Calculated properties

crystal & space group & case & method & remark & result \\
\hline
alpha-quartz SiO2 & P3221 & S on O's site next to interstitial Li, net spin 0 μB at charge +1 and 1 μB at charge 0 & r2SCAN & a lower electronic state was found; one charge is never the lowest (negative U); the pair isn't bound at some charges; one vibration describes it poorly; from an extrapolated curve; such barriers missed their lab check, and real ones can be far lower & classical e⁻ capture barrier (CCD curve crossing, q$_{initial}$ = +1) 1.05 eV; nonradiative electron capture barrier in the Marcus approximation, charge state +1 before capture 0.65 eV; E$_b$ (Marcus), hole capture, q = 0 0.25 eV \\
Si(001)-2×1 with adsorbed H on all spectator sites & - & band of the Ge-H stretch of GeH bonded to three Si (one mode per cell) at the reacting site after the step H2O(g) → OH* + H* (at the two atoms of one dimer (bare Si and bare Ge)), 2.4 nm² cell & rev-vdW-DF2 & the product may have lower forms & average length of the stretching bonds 1.552 Å \\
product complex of the gas-phase silylation Ni(CH2CHCH2)Cp + SiHCl3 → Ni(SiCl3)Cp + CH3CHCH2 & - & singlet & ωB97X-D3(BJ) & - & H–C distance (bond formed in the reaction) 1.10 Å; Mayer bond order of the new H–C bond made by the reaction 0.96 \\
S-covered Ag(111) at a coverage of 10.4 S atoms/nm², starting from the clean surface & - & 0.86 nm² cell & rev-vdW-DF2//r2SCAN+rVV10 & a rebuilt layer, which a real surface needn't reach; r2SCAN+rVV10 missed its lab check on level shifts & electronic work function 5.29 eV; change in surface work function compared with the surface before modification 0.55 eV \\
amorphous Ga2O3 & - & O atom (bonded to 3 Ga at 1.87 to 1.94 Å), defect-free, quenched sample 6 & HSE06 on r2SCAN geometries & such values missed their lab check; a learned potential made the glass & ¹⁷O QCC (C_Q) 6.42 MHz \\
loss of one H atom from adsorbed CH$_3$CHCH$_2$ to the Si/Ti-terminated Ti$_5$Si$_3$(0001) surface, leaving CH$_3$CHCH* and H* & - & - & harmonic transition-state theory on r2SCAN+rVV10//rev-vdW-DF2 & the same calculation in rev-vdW-DF2 missed its lab check on barriers; run without spin, with rev-vdW-DF2's change with spin added; the program warned about an electronic state & log10(k$_f$/s⁻¹) at 200 °C 6.8; log10(k$_f$/s⁻¹) at 300 °C 7.9; log10(k$_f$/s⁻¹) at 400 °C 8.7; log10 of the reverse reaction rate per site in s⁻¹ at unit coverages and 300 °C -3.8; log₁₀ of the surface reaction probability per collision from the gas phase at 300 °C 0.0 \\
2H-MoTe$_2$:W (P63/mmc, [W] = 5.4×10²⁰ cm⁻³, 4.17% of Mo sites) & - & bulk layered crystal, periodic array of neutral dopants, at the undoped r2SCAN+rVV10 lattice, no spin-orbit coupling & HSE06 on r2SCAN+rVV10 geometries & not checked against measurements & undoped-host energy of the K conduction-band valley measured from the conduction band minimum 0.176 eV; doping-induced change in the energy of the K electron valley above the conduction band edge -0.001 eV; energy of the K valence-band valley below the valence-band maximum in the undoped host 0.052 eV; change on doping in the depth of the valence valley at K below the valence band edge -0.006 eV \\
gaseous In(NH2)(NHtBu)2⁺ & - & doublet, cation of: amidobis(tert-butylamido)indium & ωB97X-D3(BJ) & - & shortest centre–ligand In–N bond distance 1.966 Å; longest center-to-ligand In–N distance 2.242 Å; smallest nitrogen–indium–nitrogen angle 102 °; largest N–In–N bond angle 152 ° \\
the reaction Al(CH3CH(CH2)CH3)3* → Al(CH3CH(CH2)CH3)2* + CH3CH(CH2)CH3* on Al-terminated θ-CuAl2(001) precovered with 1.1 iPr-amd per nm² & - & 1.83 nm² cell, iPr-amd: N,N'-diisopropylacetamidinate & RPBE//rev-vdW-DF2 & the layer rearranges into a higher form than its reference, and a lower one may exist; the barrier may be far too high, as the top wasn't joined to the reactant; any barrier to entering the layer is left out; no saddle, as the path falls straight to the products & energy of the highest point on the proposed path relative to the gas-phase reactant 2.92 eV \\
tetragonal hafnium silicate & I4$_1$/amd, No. 141 & defect pair of an yttrium-for-hafnium substitution and a nitrogen-for-oxygen substitution, charge 0, Cs symmetry, local vibrational mode: the only one, mainly a stretch of Si-N, in a phonon gap & HSE06 at r2SCAN's lattice & its lab check passed, but had no case like this & ω$_{harm}$ 836 cm⁻¹ \\
amorphous In-Zn oxide (In:Zn = 1:1) & - & In atom (bonded to 6 O; 3.93 Å from the defect) at an O vacancy (charge +2; the missing O was bonded to 1 In and 2 Zn; nearest metals Zn at 2.0 Å, In at 2.1 Å, Zn at 2.4 Å, Zn at 3.4 Å and Zn at 3.4 Å) & LAK on r2SCAN geometries & such values missed their lab check, which had only other elements; a learned potential made the glass; includes a lasting rearrangement of the glass; the sign means little, as η is near 1 & nuclear quadrupole interaction constant C_Q(¹¹⁵In) 113 MHz \\
substitutional germanium on an tungsten site in a-WSi$_2$ & - & mean over sites & RPBE on r2SCAN geometries & not checked against measurements; a learned potential made the glass; other atoms move most in some hops; sites were chosen for an easy hop of the host's atom & vacancy-mediated migration barrier into an adjacent W vacancy 0.62 eV \\
the reaction SiH2I2* → SiH2I* + I* on Si-terminated CoSi2(111) precovered with 3.4 acac per nm² & - & 1.49 nm² cell, acac: acetylacetonate & harmonic transition-state theory on optB88-vdW//rev-vdW-DF2 & the same calculation in rev-vdW-DF2 missed its lab check on clean surfaces' barriers; the surface itself rearranges; the layer rearranges into a lower form than its reference; the layer has a lower arrangement that the search missed; counts from the reactant's rearranged layer; the top may be too high, as its layer is in a higher form than the reactant's; the barrier may be too low, as DFT didn't follow the whole path; a lower path may have been missed & log10(k$_f$/s⁻¹) at 200 °C 7.8; log10(k$_f$/s⁻¹) at 300 °C 8.5; log10(k$_f$/s⁻¹) at 400 °C 9.0 \\
W interstitial in a-SiO$_2$ & - & charge 0, mean over cells' lowest sites & PBEsol on r2SCAN geometries & not checked against measurements; a learned potential made the glass; this method may prefer other sites & insertion energy relative to bulk W 5.80 eV; solution energy relative to a free tungsten atom -3.35 eV \\
O vacancy near the interface of ZrO$_2$/SiO$_2$ on Si(001) & - & 2.3 Å into the amorphous SiO2 from interface 3, the second interface of SiO2 with ZrO2, at a site bonded to 2 Si & HSE06 & one site in one model; one charge is only metastable; not converged with the cell's size; this method missed its lab check & +1/0 trap level above the silicon valence band edge -0.95 eV; (+1/0) charge transition level below the CBM of Si 2.07 eV; trap energy E$_T$ − E$_V$ for the +1/0 transition, with respect to the a-ZrO$_2$ valence band 2.35 eV; E$_C$ − E$_t$ (+1/0, a-ZrO$_2$) 2.71 eV; trap energy E$_T$ − E$_V$ for the +1/0 transition, with respect to the a-SiO$_2$ valence band 2.87 eV; E$_C$ − E$_t$ (+1/0, a-SiO$_2$) 4.60 eV \\
isolated neutral Lu–Pb diatomic system & - & lowest electronic state found, positive if the Pb end is positive & scalar-relativistic r2SCAN & - & dipole moment μ at an interatomic distance of 1 Å -6.22 D; dipole moment μ at an interatomic distance of 1.1 Å -6.60 D; dipole moment μ at an interatomic distance of 1.2 Å -6.89 D; dipole moment μ at an interatomic distance of 1.3 Å -4.10 D; dipole moment μ at an interatomic distance of 1.4 Å -4.19 D; dipole moment μ at an interatomic distance of 1.5 Å -4.06 D \\
Ir(111) (clean) & - & band of the symmetric Ir-Si stretch of Si bonded to two C and two Ir (mixed with the skeletal bend at Si bonded to two C and two Ir; one mode per cell) at the reacting site after the step SiMe3* → SiMe2* + Me* (earlier: SiMe3(NMe2) dissociates at its bond to NMe2), 1.0 nm² cell & r2SCAN+rVV10 & such values missed their lab check in r2SCAN+rVV10; the product may have lower forms & harmonic vibrational wavenumber ν̃ 343 cm⁻¹; harmonic frequency ω of the deuterated analog (D for H) 319 cm⁻¹ \\
Y$_2$O$_3$ (amorphous) & - & reaction Y-O + NH3 → Y-NH2 + H-O of one molecule with one Y-O bond, at one 2.16 Å bond picked as typical, with the attacked Y bonded to 6 O, and the leaving O to 4 Y at angles of 87°, 100° and 105° to the bond & rev-vdW-DF2 on r2SCAN+rVV10 geometries & the same calculation in r2SCAN+rVV10 missed its lab check on reaction energies; a learned potential made the glass; other bonds change too; the search is unsure in glasses with a metal; the attacked bond doesn't fully break; includes a lasting rearrangement of the glass; includes a settling of the glass itself & energy change on reaction, starting from the free gas and the gas-free glass (negative when favoured) 0.84 eV \\
polar orthorhombic (Pca21) HfO2 with La on 6.25% of the cation sites and compensating vacancies on 1.56% of the O sites & - & (111) film at +2% biaxial strain, one quasi-random Hf30La2O63 cell, uniform polarization reversal through the tetragonal structure & PBEsol & not checked against measurements; the tetragonal structure is distorted & transition-state energy for polarization switching, relative to the initial polar state 50.4 meV per formula unit; total energy change on polarization reversal with the dopant configuration frozen 33.5 meV per formula unit; c-axis spontaneous polarization, half the polarization change on switching 42.8 μC/cm² \\
F diffusion along the Σ5 (310)[001] symmetric tilt grain boundary in bcc W & - & - & RPBE & the same calculation in r2SCAN missed its lab check & activation energy Q for diffusion parallel to [001], incl. any defect formation 0.56 eV; activation energy Q for diffusion parallel to [1$\bar{3}$0], incl. any defect formation 1.32 eV; activation energy difference relative to bulk diffusion, along the easiest direction -0.58 eV; activation energy in the easiest direction minus the bulk value, plus the segregation energy -3.14 eV \\
a-InGaZnO (In:Ga:Zn = 3:1:1) & - & In atom (with a share of the trapped electrons; neighbours O at 2.01, 2.15, 2.17 and 2.36 Å; nearest metal Ga at 2.63 Å; 1.63 Å from the defect) at an O vacancy with one H 4.0 Å away (charge -1; as H on metal; the missing O was bonded to 2 In and 2 Zn; the metals nearest to the vacant site are Ga at 1.6 Å, In at 1.6 Å, Zn at 2.1 Å, Ga at 3.2 Å and Zn at 3.4 Å) & r2SCAN & a learned potential made the glass; it may ionize in a larger cell; metals trap two of the electrons, and in HSE06 such forms are almost never as stable as charge +1 & change in s-orbital occupation in the atomic sphere relative to the same atom in the defect-free structure 0.09 \\
BN & F-43m & Ti on B's site, net spin 1 μB at charge 0 and 2 μB at charge -1 & HISS & such values missed their lab check & E$_{em}$ for electron capture at q = 0 (vertical, if radiative) 0.34 eV; vertical photoionisation energy for electron release from charge state -1 1.37 eV; vertical optical emission energy, defect to valence band, charge -1 before capture 5.28 eV; vertical photoionization energy for hole emission from charge state 0 6.31 eV \\
V_O–2F complex near the SiO$_2$/4H-SiC(11$\bar{2}$0) interface & - & 0.6 Å into the amorphous SiO2 from interface 1 & HSE06 & one site in one model; includes a wider rearrangement of the stack; its rebonding leaves an atom further out short of a bond; not checked against measurements & E$_b$ relative to 2 free F atoms (positive if bound), at fixed charge q = +1 8.06 eV \\
cubic gallium arsenide & F$\bar{4}$3m, No. 216 & aluminum on the gallium sublattice at the As-core 90° Shockley partial dislocation, Burgers vector 1/6⟨112⟩, line along ⟨110⟩, glide plane (111), core structure: glide set, with the double-period reconstruction, one defect per 16.0 Å of line & dielectric-dependent r2SCAN hybrid on r2SCAN geometries & the same calculation in r2SCAN missed its lab check in Si; only the best place tried, as it's hardly bound or is repelled & binding energy to the dislocation in charge state 0 (positive = attractive) 0.02 eV \\